Simulation summary

Compound	Case	Functional	Remark	D_0 [eV]
gas-phase dissociation i-C3F7I → CF3CFICF2 + F	parent molecule: heptafluoro-2-iodopropane	B2GP-PLYP-D3(BJ)//ωB97X-D3(BJ)	not checked against measurements	5.04
the gas-phase dissociation Rh(allyl)2 → Rh(allyl) + allyl	-	r²SCAN-D4//ωB97X-D3(BJ)	not checked against measurements	2.64
reaction GeBrI(g) → GeI(g) + Br(g)	-	ωB97M-V//ωB97X-D3(BJ)	not checked against measurements	3.27
reaction TaHCl(g) → TaH(g) + Cl(g)	-	PBE0-D3(BJ)//ωB97X-D3(BJ)	not checked against measurements; includes a large, rough spin-orbit shift; a ground state's spin is unsure	5.02
the gas-phase dissociation As(NMe2) → As + NMe2	-	B2GP-PLYP-D3(BJ)//ωB97X-D3(BJ)	not checked against measurements; a ground state's spin is unsure	2.22
gas-phase dissociation SeMe(SiH3) → Se(SiH3) + CH3	-	CCSD(T)//ωB97X-D3(BJ)	not checked against measurements	2.63
the gas-phase dissociation RuCl2(CO)4 → RuCl2(CO)3 + CO	-	ωB97M-V//ωB97X-D3(BJ)	not checked against measurements	1.20
bond scission in a free MoBr<sub>2</sub>(CO) molecule to form MoBr<sub>2</sub> and CO	-	PBE0-D3(BJ)//ωB97X-D3(BJ)	not checked against measurements	1.25
gas-phase dissociation Hf(NMe2)(OH)3 → Hf(NMe2)(OH)2 + OH	-	r²SCAN-D4//ωB97X-D3(BJ)	not checked against measurements	5.46
gas-phase dissociation HfCl3(NMe2) → HfCl3 + NMe2	-	PBE0-D3(BJ)//ωB97X-D3(BJ)	not checked against measurements	4.10
gas-phase dissociation AsH2(OiPr) → AsH(OiPr) + H	-	PBE0-D3(BJ)//ωB97X-D3(BJ)	not checked against measurements	2.82
bond scission in a free La(OH)<sub>2</sub> molecule to form La(OH) and OH	-	B2GP-PLYP-D3(BJ)//ωB97X-D3(BJ)	not checked against measurements	5.17